Compound, System, Method, Clamped-ion piezoelectric constant e33 [C/m²], Internal-strain part of the piezoelectric constant e33 [C/m²], Clamped-ion elastic constant C33 [GPa]
polar Pca2₁ phase of ZrO2 with 6.25 cat.% Mg and 12.5 cat.% Nb, "zero external stress, one Zr26Nb4Mg2O64 SQS supercell, one domain, index 1 for the long axis and 3 for the polar axis, pointing along P relative to fluorite", r2SCAN+rVV10, 0.63, -2.41, 426